Computed values

Calculations on the reaction HfCp(NMe2)3 → C11H22HfN3* + H* (by C-H scission; HfCp(NMe2)3 = (cyclopentadienyl)tris(dimethylamido)hafnium) at a full inhibitor layer of butyl(dimethylamino)dimethylsilane (bound by SiMe2(nBu)(NMe2) → SiC8H20N* + ½ H2; 1.3 per nm²) on clean Cu(111) (1.48 nm² cell, gas at 10 Pa) with transition-state theory on rev-vdW-DF2//r2SCAN+rVV10 (remark: not checked against measurements; with estimated vibrations) yield a Arrhenius activation energy of the reaction from the adsorbed state (250 °C) of 1.14 eV, a log10 of the rate constant of the reaction from the adsorbed state in s⁻¹ (250 °C) of 1.8 and a log10 of the reaction probability per collision (250 °C) of -10.9.

Calculations on the reaction O-H* + TiCl4 → O-TiCl3* + HCl at a full inhibitor layer of bis(dimethylamino)dimethylsilane (bound by SiMe2(NMe2)2 + H* → SiC4H12N* + C2H7N; 2.1 per nm²), less one molecule per cell, on amorphous SiO2 with 4.1 OH per nm² (1.45 nm² cell, gas at 10 Pa) with transition-state theory on r2SCAN+rVV10 (remark: not checked against measurements; a higher saddle may lie on the way; an unconfirmed saddle; one patch of a glass that a learned potential made; the reference layer relaxed to a lower form; the slab has a lower form; with estimated vibrations) yield a Arrhenius activation energy of the reaction from the adsorbed state (250 °C) of 0.52 eV, a log10 of the prefactor of the reaction from the adsorbed state in s⁻¹ (250 °C) of 13.1, a log10 of the rate constant of the reaction from the adsorbed state in s⁻¹ (250 °C) of 8.1, a log10 of the reverse rate constant in s⁻¹ (250 °C) of 11.5 and a log10 of the reaction probability per collision (250 °C) of -3.5.